Relaxed structures from a DFT study of a Ga vacancy near the interface of SiO2 on the polar faces of GaN

They can include metastable forms and reference structures, such as a clean host or a free molecule. Learned potentials proposed many of the starting structures, and made any amorphous part.

A periodic cell (Ga78H6N75O73Si33, charge +4, net moment 1 μB), relaxed in r2SCAN:
265
Lattice="11.4786 0 0 -0.4415 11.4701 0 0.483 -0.349 25.1699" pbc="T T T"
N 2.282 8.855 0.263
N 8.471 7.241 0.453
Ga 4.102 9.456 0.48
N 5.453 8.041 0.551
N 9.383 4.205 0.677
N 6.245 4.923 0.741
N 3.249 5.779 0.658
N 0.119 6.501 0.657
N 1.94 0.465 0.833
N 1.041 3.497 0.831
N 10.742 9.584 0.835
N 7.743 10.447 0.767
N 10.361 1.225 0.884
N 7.187 1.932 0.88
N 4.117 2.697 0.948
Ga 8.027 5.468 1.216
Ga 1.879 7.077 1.167
Ga 10.271 7.756 1.221
Ga 7.219 8.619 1.224
Ga 11.135 4.758 1.316
Ga 5.01 6.285 1.25
Ga 1.077 10.099 1.278
N 4.55 10.988 1.341
Ga 6.781 0.13 1.431
Ga 8.994 2.447 1.393
Ga 2.799 4.024 1.38
Ga 3.703 0.891 1.48
Ga 0.61 1.722 1.475
Ga 5.88 3.217 1.509
Ga 9.493 10.933 1.469
N 7.412 8.646 3.14
N 8.069 5.553 3.233
N 1.867 7.04 3.19
N 10.289 7.801 3.227
N 2.809 4.027 3.337
N 11.156 4.735 3.289
N 4.937 6.533 3.319
N 1.13 10.07 3.264
N 6.858 0.192 3.4
N 3.696 0.931 3.448
N 0.629 1.696 3.405
N 8.974 2.479 3.361
N 5.875 3.297 3.437
N 9.484 10.885 3.402
N 5.194 7.912 3.673
N 4.343 8.804 3.698
Ga 9.386 4.273 3.942
Ga 3.165 5.814 3.922
Ga 0.104 6.519 3.878
Ga 8.534 7.305 3.898
Ga 10.788 9.562 3.917
Ga 4.652 11.123 3.871
Ga 1.932 0.396 4.003
Ga 10.32 1.22 4.002
Ga 7.228 1.989 4.019
Ga 4.109 2.74 4.029
Ga 1.019 3.499 3.968
Ga 6.343 5.113 3.957
Ga 2.301 8.727 3.954
Ga 7.7 10.359 3.968
N 1.9 0.396 5.949
N 1 3.487 5.907
N 9.369 4.281 5.902
N 6.315 5.065 5.912
N 3.233 5.804 5.879
N 0.153 6.532 5.862
N 8.52 7.296 5.884
N 2.345 8.832 5.904
N 10.758 9.576 5.885
N 7.655 10.35 5.929
N 4.575 11.107 5.885
N 10.301 1.206 5.955
N 7.191 1.947 5.953
N 4.095 2.749 5.974
Ga 11.149 4.746 6.545
Ga 10.338 7.801 6.547
Ga 6.775 0.161 6.594
Ga 3.649 0.958 6.565
Ga 0.601 1.704 6.591
Ga 8.959 2.488 6.559
Ga 5.888 3.21 6.586
Ga 2.715 3.986 6.588
Ga 8.078 5.533 6.628
Ga 1.898 7.045 6.563
Ga 0.974 10.124 6.626
Ga 9.471 10.886 6.562
Ga 4.896 5.952 6.743
Ga 7.563 8.666 6.733
Ga 3.872 9.583 6.709
N 6.772 0.158 8.535
N 3.657 0.915 8.508
N 0.619 1.687 8.536
N 8.931 2.469 8.476
N 5.854 3.26 8.516
N 2.72 4.033 8.511
N 11.146 4.729 8.481
N 1.928 7.058 8.466
N 10.264 7.814 8.492
N 9.443 10.826 8.501
N 8.036 5.526 8.574
N 4.984 6.284 8.581
N 7.21 8.576 8.574
N 4.128 9.335 8.556
N 1.023 10.103 8.581
Ga 0.149 6.526 9.049
Ga 10.282 1.195 9.056
Ga 4.056 2.747 9.101
Ga 7.179 1.972 9.171
Ga 0.97 3.472 9.238
Ga 9.386 4.227 9.169
Ga 2.315 8.797 9.22
Ga 7.69 10.399 9.236
Ga 4.563 11.182 9.195
Ga 1.916 0.42 9.278
Ga 6.295 4.984 9.322
Ga 3.178 5.779 9.259
Ga 8.542 7.273 9.271
Ga 5.462 8.05 9.253
Ga 10.745 9.554 9.262
N 10.235 1.194 10.92
N 0.224 6.535 10.903
N 3.987 2.775 10.969
N 7.123 1.971 11.104
N 9.358 4.216 11.093
N 3.223 5.778 11.149
N 2.388 8.809 11.136
N 4.537 11.168 11.136
N 0.898 3.441 11.241
N 8.513 7.279 11.212
N 5.482 8.067 11.234
N 7.743 10.382 11.155
N 1.933 0.422 11.312
N 6.215 4.97 11.291
N 10.786 9.493 11.271
Ga 4.136 9.367 11.567
Ga 8.924 2.427 11.709
Ga 11.105 4.854 11.662
Ga 9.543 10.922 11.736
Ga 6.805 0.184 11.764
Ga 3.752 1.07 11.805
Ga 0.427 1.578 11.766
Ga 5.716 3.126 11.779
Ga 2.716 4.002 11.842
Ga 8.022 5.455 11.822
Ga 10.355 7.597 11.752
Ga 1.89 7.01 11.851
Ga 7.272 8.627 11.932
Ga 4.909 6.278 12.021
Ga 1.088 10.05 11.955
O 10.61 6.056 13.092
O 10.953 0.337 13.215
O 4.879 2.025 13.213
O 8.89 1.946 13.448
H 2.747 3.937 13.36
H 1.662 6.923 13.351
O 6.149 11.232 13.466
O 8.175 5.289 13.594
O 7.386 8.9 13.719
O 1.434 9.722 13.676
O 4.77 6.396 13.822
Si 9.793 0.911 14.296
Si 9.592 5.566 14.297
Si 7.042 10.317 14.45
Si 4.939 2.406 14.835
O 8.471 11.089 14.751
O 6.035 3.619 14.882
O 3.542 10.607 14.914
O 10.131 4.22 14.976
O 3.101 8.044 14.966
Si 2.359 9.48 14.965
Si 3.898 6.651 15.175
O 3.472 2.867 15.316
O 9.607 6.811 15.322
O 2.81 5.439 15.358
O 10.547 1.66 15.501
O 5.423 1.172 15.736
O 0.956 3.476 15.726
O 6.068 10.214 15.753
Si 10.869 3.183 15.979
Si 2.477 3.973 15.967
Si 4.695 11.061 15.974
O 7.358 5.792 16.056
Si 6.752 4.272 16.195
O 1.501 9.635 16.305
Si 8.485 6.912 16.474
O 4.764 6.762 16.575
O 7.862 3.233 16.738
O 8.122 8.487 16.668
O 10.432 9.843 16.808
O 5.588 4.406 17.319
O 10.309 3.318 17.508
Si 0.423 9.599 17.475
Si 8.97 9.621 17.47
O 4.11 10.832 17.466
O 2.652 4.009 17.551
O 8.068 10.949 17.69
Si 5.233 5.893 17.887
O 9.08 6.45 17.907
Si 8.78 3.155 18.084
O 0.484 8.159 18.238
O 0.774 10.807 18.517
O 6.561 6.391 18.723
O 8.535 1.769 18.884
Si 2.71 4.817 18.931
O 4.024 5.772 18.949
Si 4.778 -0.163 18.994
Si 7.925 0.281 18.979
O 9.342 9.177 18.997
O 6.336 0.251 19.086
O 8.315 4.32 19.122
O 1.404 5.759 19.12
Si 8.093 5.927 19.085
O 3.916 1.164 19.349
Si 0.946 7.259 19.5
Si 1.064 -0.139 20.042
O 2.825 3.651 20.035
O 3.941 10.032 19.967
O 2.224 7.986 20.183
O 1.541 1.381 20.317
Si 3.015 2.087 20.343
Si 9.349 10.078 20.34
O 7.968 10.956 20.365
O 8.553 6.585 20.489
O 10.553 11.141 20.483
O 11.199 7.122 20.577
Si 2.754 9.349 20.843
O 1.539 10.401 21.003
Si 9.761 7.347 21.241
O 9.423 8.928 21.465
O 5.488 0.204 21.823
O 3.774 2.138 21.791
O 3.171 8.961 22.396
Ga 6.129 10.575 22.605
Si 4.853 1.402 22.715
O 9.735 6.768 22.801
O 1.006 7.654 23.403
O 7.929 -0.273 23.53
O 6.045 2.156 23.525
O 4.931 4.418 23.498
O 11.07 4.551 23.507
O 2.34 5.11 23.518
O 7.055 6.616 23.471
O 9.816 2.186 23.632
O 8.352 4.359 23.62
Si 2.15 8.724 23.644
O 5.599 9.117 23.577
O 4.38 6.895 23.655
O 1.279 1.264 23.757
Ga 0.728 5.902 23.834
O 8.298 8.674 23.796
O 1.498 10.201 23.847
O 10.036 10.658 23.839
O 3.926 0.63 23.875
Ga 6.608 3.917 23.896
Si 8.596 7.086 23.879
Si 5.82 7.55 23.942
Si 9.8 3.739 24.015
Si 3.808 5.397 24.004
Ga 10.994 0.917 24.065
Si 2.399 0.231 24.228
Si 8.553 10.203 24.191
H 7.617 1.549 25.024
H 1.53 3.074 24.977
H 11.18 9.37 24.988
H 4.7 2.3 25.102

A periodic cell (Ga78H6N75O73Si33, charge +2, net moment 1 μB), relaxed in r2SCAN:
265
Lattice="11.4786 0 0 -0.4415 11.4701 0 0.483 -0.349 25.1699" pbc="T T T"
N 2.279 8.838 0.402
N 8.451 7.211 0.482
N 5.441 8.039 0.567
N 4.588 11.082 0.605
N 9.357 4.192 0.709
N 3.202 5.758 0.69
N 0.087 6.486 0.694
N 1.887 0.463 0.85
N 1.006 3.482 0.846
N 6.211 4.934 0.773
N 10.704 9.57 0.829
N 7.726 10.379 0.826
N 10.311 1.201 0.906
N 7.17 1.947 0.906
N 4.104 2.716 0.975
Ga 4.072 9.29 1.062
Ga 7.998 5.46 1.244
Ga 1.839 7.061 1.22
Ga 10.23 7.743 1.238
Ga 3.722 0.863 1.33
Ga 11.104 4.745 1.34
Ga 4.966 6.3 1.264
Ga 7.199 8.568 1.299
Ga 1.026 10.092 1.288
Ga 6.754 0.116 1.354
Ga 8.964 2.436 1.424
Ga 2.764 4.009 1.402
Ga 0.562 1.711 1.487
Ga 5.864 3.223 1.525
Ga 9.451 10.902 1.488
N 1.849 7.03 3.23
N 10.239 7.782 3.241
N 7.216 8.568 3.214
N 4.232 8.966 3.191
N 6.748 0.128 3.333
N 3.721 0.817 3.333
N 11.126 4.717 3.31
N 8.033 5.532 3.25
N 4.908 6.67 3.261
N 1.07 10.052 3.268
N 0.604 1.679 3.416
N 8.937 2.445 3.384
N 5.848 3.287 3.449
N 2.796 4.001 3.355
N 9.43 10.856 3.419
N 4.999 7.964 3.764
Ga 3.14 5.797 3.948
Ga 0.064 6.512 3.897
Ga 8.456 7.311 3.908
Ga 2.296 8.749 3.943
Ga 10.743 9.54 3.93
Ga 7.624 10.29 3.936
Ga 1.927 0.369 3.958
Ga 10.289 1.182 4.012
Ga 7.174 1.93 3.996
Ga 4.093 2.661 3.99
Ga 0.994 3.482 3.982
Ga 9.347 4.25 3.952
Ga 6.308 5.112 3.982
Ga 4.602 11.001 3.966
N 1.901 0.369 5.913
N 7.156 1.922 5.934
N 4.076 2.675 5.94
N 0.996 3.467 5.914
N 9.348 4.255 5.907
N 6.273 5.068 5.92
N 3.236 5.779 5.882
N 0.116 6.517 5.872
N 8.477 7.288 5.895
N 2.374 8.803 5.886
N 10.758 9.552 5.891
N 7.623 10.317 5.914
N 4.564 11.019 5.917
N 10.283 1.17 5.961
Ga 8.932 2.455 6.537
Ga 11.134 4.723 6.535
Ga 1.883 7.024 6.529
Ga 10.277 7.792 6.542
Ga 9.432 10.829 6.543
Ga 6.761 0.131 6.581
Ga 3.65 0.874 6.56
Ga 0.597 1.67 6.566
Ga 5.847 3.219 6.554
Ga 2.742 3.97 6.562
Ga 8.05 5.52 6.608
Ga 4.072 9.314 6.646
Ga 1.012 10.084 6.592
Ga 4.939 6.215 6.667
Ga 7.311 8.591 6.656
N 1.924 7.037 8.441
N 6.762 0.135 8.527
N 3.651 0.889 8.501
N 0.612 1.661 8.516
N 8.918 2.448 8.459
N 5.842 3.235 8.492
N 2.719 4.006 8.493
N 11.138 4.706 8.471
N 10.256 7.794 8.489
N 9.434 10.803 8.488
N 8.026 5.507 8.56
N 4.979 6.273 8.579
N 7.194 8.557 8.569
N 4.126 9.303 8.574
N 1.02 10.081 8.557
Ga 10.271 1.171 9.022
Ga 0.147 6.51 9.015
Ga 7.164 1.95 9.143
Ga 4.051 2.721 9.076
Ga 9.372 4.21 9.141
Ga 1.911 0.393 9.249
Ga 0.97 3.449 9.202
Ga 3.189 5.759 9.218
Ga 8.522 7.267 9.235
Ga 2.32 8.781 9.184
Ga 10.744 9.537 9.229
Ga 7.681 10.361 9.202
Ga 4.551 11.137 9.164
Ga 6.273 4.969 9.276
Ga 5.458 8.027 9.264
N 10.233 1.179 10.892
N 0.226 6.519 10.872
N 3.988 2.756 10.952
N 7.123 1.955 11.083
N 9.355 4.203 11.071
N 3.222 5.76 11.124
N 2.377 8.793 11.114
N 7.743 10.366 11.132
N 4.535 11.148 11.127
N 0.898 3.425 11.214
N 8.509 7.267 11.19
N 1.932 0.406 11.288
N 6.216 4.951 11.264
N 5.483 8.052 11.252
N 10.79 9.482 11.257
Ga 4.126 9.343 11.541
Ga 11.104 4.84 11.621
Ga 6.805 0.164 11.73
Ga 0.428 1.565 11.732
Ga 8.924 2.412 11.676
Ga 10.353 7.586 11.705
Ga 9.542 10.909 11.703
Ga 3.751 1.051 11.775
Ga 5.718 3.113 11.753
Ga 2.714 3.987 11.814
Ga 8.019 5.443 11.791
Ga 1.888 6.994 11.817
Ga 7.276 8.616 11.918
Ga 1.094 10.038 11.938
Ga 4.914 6.259 11.99
O 10.621 6.054 13.054
O 10.977 0.343 13.185
O 4.889 2.038 13.209
H 2.732 3.919 13.334
H 1.662 6.925 13.321
O 8.932 1.975 13.429
O 6.2 11.279 13.456
O 8.184 5.302 13.571
O 7.416 8.924 13.703
O 1.486 9.782 13.67
O 4.817 6.367 13.799
Si 9.831 0.931 14.267
Si 9.606 5.58 14.259
Si 7.084 10.345 14.428
O 8.517 11.11 14.735
Si 4.973 2.431 14.824
O 6.072 3.643 14.86
O 10.158 4.241 14.941
O 3.179 8.082 14.882
Si 2.407 9.504 14.953
O 3.572 10.648 14.954
Si 3.943 6.676 15.132
O 3.519 2.916 15.327
O 2.829 5.489 15.323
O 9.639 6.832 15.28
O 10.591 1.684 15.47
O 5.456 1.204 15.742
O 0.994 3.505 15.678
O 6.117 10.242 15.734
Si 10.907 3.211 15.939
Si 2.504 4.025 15.938
O 7.386 5.85 16.027
Si 4.751 11.088 15.989
Si 6.789 4.323 16.158
O 1.558 9.575 16.309
Si 8.531 6.955 16.444
O 4.796 6.802 16.539
O 8.202 8.534 16.648
O 7.914 3.301 16.697
O 10.514 9.883 16.845
O 5.626 4.453 17.285
O 10.359 3.367 17.469
O 2.64 4.103 17.522
Si 0.504 9.602 17.507
Si 9.037 9.66 17.485
O 4.225 10.826 17.492
O 8.125 10.983 17.674
Si 5.28 5.943 17.854
O 9.129 6.482 17.87
Si 8.828 3.21 18.045
O 0.53 8.173 18.291
O 0.917 10.802 18.535
O 6.612 6.437 18.683
O 8.588 1.826 18.824
Si 2.758 4.872 18.919
O 4.072 5.828 18.914
Si 4.886 -0.163 19.024
Si 8.02 0.325 18.985
O 9.394 9.202 19.007
O 6.429 0.284 19.136
O 8.362 4.369 19.088
Si 8.144 5.977 19.059
O 1.467 5.807 19.192
O 4.003 1.172 19.308
Si 1 7.306 19.577
O 2.915 3.675 19.974
O 4.039 10.055 20.003
Si 1.195 -0.123 20.058
O 2.272 8.057 20.238
O 1.637 1.419 20.28
Si 3.117 2.114 20.294
O 8.152 11.082 20.335
Si 9.438 10.111 20.355
O 8.606 6.625 20.46
O 10.7 11.109 20.495
O 11.246 7.143 20.642
Si 2.871 9.393 20.919
O 1.692 10.49 21.058
Si 9.785 7.375 21.277
O 9.483 8.957 21.477
O 3.918 2.207 21.702
O 5.357 0.063 22.284
O 3.229 8.954 22.463
Si 4.821 1.48 22.797
O 9.697 6.759 22.814
O 5.741 8.953 23.281
O 4.896 4.447 23.506
O 11.05 4.557 23.545
O 2.3 5.063 23.542
O 1.081 7.653 23.488
O 6.034 2.228 23.595
O 9.744 2.208 23.643
O 7 6.549 23.57
O 1.129 1.217 23.749
O 8.343 4.405 23.661
O 4.296 6.9 23.743
Si 2.243 8.712 23.732
Ga 5.624 10.683 23.683
O 7.79 -0.241 23.802
O 8.307 8.638 23.824
O 9.926 10.649 23.819
Ga 6.585 3.999 23.939
Ga 0.719 5.902 23.881
Si 8.545 7.052 23.904
O 1.589 10.201 23.881
O 3.72 0.985 23.961
Si 9.773 3.751 24.049
Si 3.757 5.391 24.045
Si 5.764 7.553 23.962
Ga 10.861 0.893 24.085
Si 8.456 10.173 24.226
Si 2.307 0.277 24.251
H 7.617 1.575 25.048
H 1.493 3.072 24.991
H 11.129 9.347 24.982
H 4.685 2.378 25.129

A periodic cell (Ga78H6N75O73Si33, charge +1), relaxed in r2SCAN:
265
Lattice="11.4786 0 0 -0.4415 11.4701 0 0.483 -0.349 25.1699" pbc="T T T"
N 2.296 8.847 0.415
N 8.432 7.197 0.487
N 5.404 8.024 0.529
N 4.593 11.096 0.575
N 9.371 4.184 0.708
N 6.228 4.909 0.744
N 3.221 5.763 0.701
N 0.092 6.491 0.713
N 10.708 9.564 0.842
N 1.888 0.459 0.853
N 10.308 1.183 0.922
N 7.18 1.941 0.903
N 1.014 3.479 0.861
N 7.713 10.341 0.855
N 4.104 2.719 0.973
Ga 4.095 9.312 1.12
Ga 1.857 7.07 1.243
Ga 10.217 7.739 1.243
Ga 7.13 8.535 1.238
Ga 3.725 0.867 1.334
Ga 8.003 5.436 1.254
Ga 5.001 6.282 1.287
Ga 1.037 10.085 1.314
Ga 6.748 0.118 1.357
Ga 8.969 2.432 1.436
Ga 2.773 4.02 1.428
Ga 11.115 4.745 1.357
Ga 0.565 1.706 1.501
Ga 5.867 3.214 1.524
Ga 9.444 10.881 1.502
N 8.044 5.51 3.248
N 5.051 6.623 3.248
N 1.868 7.052 3.234
N 10.151 7.79 3.243
N 6.831 8.457 3.217
N 4.324 9.089 3.166
N 6.747 0.147 3.329
N 3.72 0.828 3.329
N 11.14 4.73 3.316
N 1.085 10.033 3.284
N 0.595 1.675 3.426
N 8.945 2.443 3.388
N 5.854 3.283 3.442
N 2.818 4.036 3.37
N 9.372 10.801 3.43
N 5.394 8.065 3.688
Ga 3.242 5.864 3.948
Ga 0.072 6.535 3.9
Ga 8.388 7.273 3.943
Ga 2.428 8.765 3.937
Ga 10.749 9.528 3.947
Ga 1.931 0.362 3.964
Ga 10.274 1.159 4.022
Ga 7.176 1.942 4.006
Ga 4.096 2.672 3.998
Ga 1.016 3.496 3.991
Ga 9.366 4.248 3.962
Ga 6.303 5.112 3.986
Ga 7.548 10.291 3.977
Ga 4.599 11.002 3.968
N 1.905 0.368 5.912
N 7.155 1.931 5.939
N 4.08 2.673 5.942
N 1.009 3.474 5.918
N 9.354 4.257 5.91
N 6.264 5.083 5.925
N 3.275 5.809 5.887
N 0.104 6.535 5.868
N 8.422 7.309 5.897
N 2.43 8.808 5.889
N 10.765 9.549 5.894
N 7.589 10.274 5.924
N 4.566 11.005 5.922
N 10.275 1.151 5.963
Ga 8.932 2.454 6.537
Ga 2.772 4.005 6.549
Ga 11.143 4.733 6.529
Ga 1.898 7.038 6.509
Ga 10.232 7.8 6.536
Ga 9.404 10.795 6.54
Ga 6.75 0.133 6.578
Ga 3.666 0.855 6.555
Ga 0.6 1.667 6.557
Ga 5.843 3.25 6.554
Ga 8.037 5.52 6.603
Ga 5 6.399 6.639
Ga 7.062 8.523 6.636
Ga 4.222 9.199 6.624
Ga 1.049 10.065 6.574
N 1.924 7.04 8.43
N 6.763 0.137 8.526
N 3.651 0.89 8.5
N 0.609 1.661 8.509
N 8.919 2.45 8.458
N 5.844 3.236 8.495
N 2.722 4.011 8.485
N 11.138 4.711 8.466
N 10.248 7.792 8.483
N 1.021 10.079 8.545
N 9.427 10.801 8.484
N 8.027 5.508 8.558
N 4.985 6.279 8.588
N 7.184 8.554 8.586
N 4.133 9.304 8.591
Ga 10.268 1.166 9.01
Ga 0.151 6.517 9.001
Ga 7.161 1.949 9.135
Ga 4.05 2.723 9.064
Ga 9.371 4.216 9.132
Ga 4.547 11.126 9.15
Ga 1.91 0.39 9.228
Ga 0.976 3.454 9.181
Ga 3.204 5.767 9.199
Ga 8.508 7.278 9.223
Ga 2.334 8.786 9.162
Ga 10.745 9.537 9.208
Ga 7.673 10.344 9.19
Ga 6.262 4.98 9.264
Ga 5.456 8.025 9.288
N 10.23 1.178 10.885
N 3.985 2.757 10.945
N 0.221 6.52 10.862
N 7.122 1.955 11.08
N 9.353 4.204 11.066
N 3.219 5.761 11.118
N 2.37 8.793 11.104
N 7.739 10.366 11.131
N 4.534 11.15 11.127
N 0.897 3.426 11.2
N 8.506 7.266 11.192
N 10.789 9.483 11.246
N 1.928 0.404 11.277
N 6.213 4.952 11.266
N 5.479 8.052 11.283
Ga 4.118 9.345 11.526
Ga 11.103 4.84 11.605
Ga 6.8 0.162 11.72
Ga 0.429 1.569 11.707
Ga 8.922 2.413 11.666
Ga 5.717 3.116 11.739
Ga 10.349 7.589 11.685
Ga 9.538 10.907 11.688
Ga 3.746 1.05 11.752
Ga 2.712 3.991 11.801
Ga 8.016 5.443 11.785
Ga 1.885 6.995 11.803
Ga 7.274 8.618 11.919
Ga 1.092 10.034 11.923
Ga 4.907 6.258 11.988
O 10.629 6.041 13.053
O 10.968 0.335 13.181
O 4.884 2.047 13.208
H 2.713 3.919 13.324
H 1.66 6.931 13.309
O 8.943 1.991 13.427
O 6.651 -0.165 13.457
O 8.187 5.297 13.57
O 7.419 8.939 13.706
O 1.483 9.784 13.664
O 4.803 6.356 13.807
Si 9.832 0.935 14.258
Si 9.61 5.579 14.251
Si 7.084 10.361 14.423
Si 4.969 2.435 14.815
O 8.512 11.126 14.751
O 6.071 3.644 14.866
O 3.174 8.086 14.898
Si 2.4 9.507 14.946
O 10.152 4.25 14.964
O 3.564 10.651 14.955
Si 3.933 6.676 15.134
O 3.518 2.924 15.33
O 2.814 5.496 15.341
O 9.633 6.835 15.271
O 10.593 1.685 15.468
O 5.445 1.21 15.744
O 0.991 3.504 15.693
O 6.113 10.251 15.73
Si 10.903 3.209 15.943
Si 2.501 4.026 15.943
O 7.379 5.851 16.029
Si 4.747 11.092 15.983
Si 6.786 4.323 16.159
O 1.549 9.583 16.304
Si 8.529 6.954 16.436
O 4.79 6.8 16.545
O 7.912 3.303 16.702
O 8.197 8.532 16.653
O 10.508 9.885 16.853
O 5.628 4.452 17.293
O 10.357 3.354 17.477
O 2.644 4.098 17.529
Si 0.501 9.608 17.506
Si 9.03 9.659 17.487
O 4.223 10.826 17.49
O 8.117 10.982 17.681
Si 5.279 5.942 17.856
O 9.128 6.479 17.863
Si 8.825 3.209 18.048
O 0.534 8.182 18.297
O 0.912 10.811 18.533
O 6.612 6.438 18.685
O 8.577 1.827 18.831
Si 2.757 4.872 18.924
O 4.074 5.824 18.922
Si 4.876 -0.159 19.02
Si 8.011 0.325 18.99
O 9.384 9.201 19.011
O 6.42 0.286 19.14
O 8.363 4.371 19.092
Si 8.145 5.979 19.055
O 1.467 5.813 19.191
O 3.993 1.178 19.294
Si 1.002 7.311 19.582
O 2.906 3.677 19.983
O 4.025 10.065 20.004
Si 1.188 -0.122 20.059
O 2.275 8.056 20.244
O 1.637 1.418 20.287
Si 3.118 2.114 20.296
O 8.143 11.081 20.34
Si 9.43 10.112 20.358
O 8.608 6.632 20.453
O 10.69 11.115 20.488
O 11.245 7.148 20.642
Si 2.866 9.396 20.929
O 1.675 10.482 21.058
Si 9.783 7.377 21.28
O 9.482 8.96 21.481
O 3.935 2.2 21.691
O 5.362 0.054 22.296
O 3.231 8.965 22.469
Si 4.828 1.474 22.8
O 9.688 6.755 22.809
O 5.746 8.946 23.252
O 4.904 4.447 23.512
O 11.057 4.567 23.545
O 1.107 7.641 23.495
O 6.045 2.227 23.583
O 9.758 2.207 23.642
O 8.361 4.413 23.648
O 2.304 5.03 23.571
O 6.981 6.54 23.551
O 4.267 6.894 23.708
Ga 5.61 10.669 23.708
O 7.788 -0.265 23.824
O 1.119 1.202 23.754
O 8.302 8.616 23.838
Si 2.261 8.709 23.754
O 9.919 10.634 23.843
Ga 6.596 3.996 23.948
Ga 0.737 5.896 23.908
Si 8.527 7.024 23.899
Si 5.735 7.546 23.936
O 1.593 10.196 23.883
O 3.709 0.995 23.952
Ga 10.854 0.88 24.107
Si 9.786 3.751 24.052
Si 3.762 5.381 24.061
Si 8.451 10.149 24.244
Si 2.305 0.272 24.258
H 7.629 1.571 25.045
H 1.509 3.074 25.006
H 11.141 9.346 24.995
H 4.672 2.39 25.127
